DFT results

1. Y2PdAl (P4/mmm): DFT (r2SCAN) mean Bader charge on yttrium atoms 1.54 e, mean Bader charge on palladium atoms -1.75 e, mean Bader charge on aluminum atoms -1.32 e
2. DyNd₂Tl₃S₆ (C2/m, monoclinic): r²SCAN+rVV10 mean Bader charge on thallium atoms 0.61 e, mean Bader charge on neodymium atoms 1.94 e, mean Bader charge on dysprosium atoms 1.95 e, mean Bader charge on sulfur atoms -1.28 e